DFT results

| compound | space group | system | functional | theoretical smallest direct gap [eV] |
|---|---|---|---|---|
| W2Mo2S7Se | P3m1 | ε_biax = +1.5% in the (0001) plane | SCAN0 | 2.445 |